Simulation summary

P diffusion along the coincidence interface of Rh(111) with O-terminated α-quartz SiO2(0001), matched at 13:4 surface cells, rotated by 13.9°, SiO2 strained by -1.5% and -1.5% | GGA-PBEsol (remark: the same calculation in r2SCAN missed its lab check; an idealized interface; metastable, as the host can rebuild around the defect) | relative stability of the P interstitial/interstitialcy (energy above the lowest-energy P state there): 0.00 eV